Nd2O2Se (P-3m1) by DFT (PBE) → largest single-site spin moment (m_max) 3.005 μ_B
FeCoB₂ (P2₁/m), +2.4% isotropic strain within the (010) plane by vdW-DF-C09 → largest single-site spin moment (m_max) 0.986 μ_B